DFT results

formula & symmetry & system & functional & remark & result & measured \\
\hline
L12 Ni3Ge & - & substitutional Rh on the Ge site (Rh_Ge), 1 out of 8 & r²SCAN & - & average DOS within approximately ±0.4 eV of the Fermi level 0.946 states/eV per atom & - \\
tetragonal Ga2S2Te & I41md & substitutional Mo on the Ga site (Mo_Ga), 1 out of 16 & r²SCAN+D3(BJ) & doubtful: the run may have ended in a false, metastable or unconverged electronic or spin state & total spin magnetic moment of the cell 1 Bohr magnetons; largest atomic spin magnetic moment 0.676 Bohr magnetons & - \\
trigonal MoZrS2Te2 & P3m1 & substitutional Nb on the Mo site (Nb_Mo), 1 out of 4 & HSEsol & - & average DOS within approximately ±0.4 eV of the Fermi level 0.212 states/eV per atom & - \\
TlCu3Se2 & C2/m & (110) surface, 11.1 Å film & HISS+SOC & doubtful: it includes the strain energy of another functional's geometry & surface energy σ 0.29 J/m^2 & - \\
In2Ga2As3Sb & Pmm2 & neutral Ga vacancy (next to 4 As), 32-atom cell & HSE06 & - & calculated widest band gap in the vicinity of the Fermi level 0.495 eV; calculated E_gap (HOMO-LUMO) 0.000 eV & - \\
BaCaGeS4 & P21/m & - & r²SCAN & - & calculated widest band gap in the vicinity of the Fermi level 2.849 eV; calculated E_gap (HOMO-LUMO) 2.849 eV & - \\
FePdP & P4/nmm & Sb substituting for P, 1 in 8 & HSE06 & doubtful: the cells may be in different spin or electronic states, so their differences needn't come from the stated change & average DOS within approximately ±0.4 eV of the Fermi level 0.352 states/eV per atom & - \\
orthorhombic ordered Co2VSi1.5Ge0.5 & Amm2 & - & r²SCAN+rVV10 & - & net spin moment 0.53 μ_B/atom & - \\
cubic YB6 (yttrium hexaboride) & Pm-3m & substitutional In on the Y site (In_Y), 1 out of 8 & r²SCAN+SOC & - & energy of substitution 4.13 eV & - \\
monoclinic Ni4In3Bi3 intermetallic & Pm & - & AM05 & - & average DOS within approximately ±0.4 eV of the Fermi level 0.592 states/eV per atom & - \\
orthorhombic Ba3Ag8 intermetallic & Immm & - & r²SCAN & - & lattice parameter along the a axis 4.528 Å; length of lattice vector b 4.743 Å; c lattice constant 28.44 Å & - \\
Cs3AuGe4 & Pmmn & (100) surface, 7.1 Å film & r²SCAN & - & electron affinity χ 1.27 eV & - \\
tetragonal Ca3Ag2 intermetallic & P4/mbm & (1 0 0) surface plane, 16.0 Å slab & HSE06 & - & calculated VBM–CBM gap 0.00 eV & - \\
epsilon-FeSi-type nickel monosilicide & - & - & HSE03 & - & average DOS within approximately ±0.4 eV of the Fermi level 0.269 states/eV per atom & - \\
orthorhombic Ta5Si3 (pentatantalum trisilicide) & Fmmm & substitutional Al on the Si site (Al_Si) (10-fold site), 1 out of 12 & HSE06 & - & average DOS within approximately ±0.4 eV of the Fermi level 0.265 states/eV per atom & - \\
tetragonal MgMnAu2 intermetallic & P4/mmm & (1 1 0) surface plane, 6.8 Å slab & r²SCAN & - & work function Φ 4.25 eV & - \\
BaWN3 & C2/m & (110) surface, 14.9 Å film & HSE06 & - & electron affinity χ 0.91 eV & - \\
(11-20)-oriented trigonal barium iridium palladium oxide BaIrPdO6 surface & P312 & 7.8 Å slab & MACE-MPA-0 (machine-learned potential) & - & surface energy σ 0.80 J/m^2 & - \\
tetragonal Mn3FeNi2 intermetallic & P4/mmm & (1 1 0) surface plane, 8.1 Å slab & PBEsol & doubtful & average nearest-neighbor distance 2.387 Å; height difference between the highest and lowest nuclei in the film 6.337 Å; separation of the closest pair of atoms 2.277 Å & - \\
monoclinic ordered GaAs0.125Sb0.875 & P2 & neutral Sb-on-Ga antisite defect (Sb_Ga) (site 2 of 4), 32-atom cell, μi = μi(pure element) & PBEsol & - & energy of formation 1.74 eV & - \\
monoclinic ordered AgInS0.5TeSe0.5 & C2 & - & PBEsol & - & cell volume per atom 29.0 Å³/atom & - \\
(1 0 0)-oriented orthorhombic Cu2SiS3 surface & Cmc21 & 10.8 Å slab & HSE06 & - & average nearest-neighbor distance 2.162 Å; height difference between the highest and lowest nuclei in the film 9.140 Å; separation of the closest pair of atoms 2.075 Å & - \\
monoclinic Co2Ni3Al2 intermetallic & C2/m & (1 0 0) surface plane, 3.7 Å slab & HISS & doubtful: the cells may be in different spin or electronic states, so their differences needn't come from the stated change & net spin moment 0.84 μ_B/atom & - \\
Sr5CaZn6 & Cmmm & (100) surface, 8.0 Å film & r²SCAN & - & average DOS within approximately ±0.2 eV of the Fermi level 0.852 states/eV per atom & - \\
(0 1 0)-oriented orthorhombic copper platinum antimonide CuPtSb surface & Cmce & 12.0 Å slab & PBEsol & - & surface energy σ 1.02 J/m^2 & - \\
cubic yttrium aluminum carbide Y3AlC & Pm-3m & substitutional Ga on the Al site (Ga_Al), 1 out of 8 & PET-OMat-S (machine-learned potential) & - & energy of substitution -0.30 eV & - \\
tetragonal ordered Mg0.2Cd0.8S0.6Te0.4 & I-4m2 & - & AM05 & doubtful & hole effective mass (harmonic mean over directions) 0.322 m_e & - \\
tetragonal ruthenium aluminum boride Ru4Al3B2 & P4/mmm & neutral Al-on-B antisite defect (Al_B), cell size N_atoms = 36 & r²SCAN+SOC & - & average DOS within approximately ±0.4 eV of the Fermi level 0.268 states/eV per atom & - \\
PtPd4Bi intermetallic & - & slab model of the (010) surface, thickness: approx. 8 Å, indexing: ordered cell, substitution: Ni for outermost Pd & HSE06 & doubtful & work function Φ 4.04 eV & - \\
monoclinic YP5 (yttrium pentaphosphide) & P21/m & (0 0 1) surface plane, 10.3 Å slab & GAM & - & work function Φ 3.76 eV & - \\
rhombohedral PtCu6 intermetallic & R-3 & (10-11) surface plane, 12.9 Å slab & PBEsol & - & surface energy σ 1.92 J/m^2 & - \\
ferroelectric LiNbO3 & R3c & Y substituting for Nb, 1 in 8 & HSE06 & - & calculated widest band gap in the vicinity of the Fermi level 2.309 eV; calculated E_gap (HOMO-LUMO) 2.047 eV; total spin magnetic moment of the cell 2 Bohr magnetons; largest atomic spin magnetic moment 0.786 Bohr magnetons & undoped LiNbO3 (R3c): optical gap = 3.81 eV (powder, direct allowed Tauc fit, UV-Visible Tauc plot) \\